Computed values

According to DFT (r2SCAN), Tl2S (P63/mmc) has a magnetic moment per atom of 0.00 Bohr magnetons per atom.
At the DFT (r2SCAN) level, CaBe3O4 (Pmn21, No. 31) shows a magnetic moment per atom of 0.00 Bohr magnetons per atom.